According to DFT (PBE), In5P3As2 (#119) has a mean atomic volume of 27.7 Å³ per atom.

At the PET-OMat-S (machine-learned potential) level, half-Heusler CoTiAs (at 2.5 GPa) shows a frequency of the lowest Γ-point optical mode (negative values denote imaginary frequencies) of 251.3 1/cm.

According to r²SCAN+D3(BJ), beta-GeBr4 has a shortest bond length from Br to its first coordination sphere of 2.280 angstrom and a distance from bromine to the furthest atom in its first coordination sphere of 2.283 angstrom.

According to DFT (PBE), Al3LuO6 (#146) (on the lattice of GaAl3O6) has a frequency of the lowest Γ-point optical mode (negative values denote imaginary frequencies) of 160.2 1/cm.

According to DFT (PBE), FeZrPb2O6 (#225) has a mean atomic volume of 12.7 Å³ per atom.

According to DFT (r2SCAN), HfZrO4 (Pmmn) (-0.75% biaxial strain in the (001) plane) has an a-axis length of 3.555 angstrom, a unit cell dimension b of 3.555 angstrom, a c-axis length of 10.44 angstrom, a volumetric mass density of 8.405 g/cm³, an average nearest-neighbor distance ⟨dNN⟩ of 2.056 angstrom and a shortest bond length from O to its first coordination sphere of 2.049 angstrom.

At the DFT (PBE) level, MoW2ZrN4 (#10) (-3% biaxial strain in the (001) plane) shows a density of states within about 0.2 eV of the Fermi energy of 0.402 states/eV per atom.

According to DFT (r2SCAN), Cd3ZnS3Se (Pm) (+2.25% uniaxial strain along [010], other dimensions held) has a hole eff. mass (directional harmonic avg.) of 0.439 m_0, an E(ε) − E(0) of 2.854 meV atom⁻¹ and a tension-positive uniaxial stress of 1.893 GPa.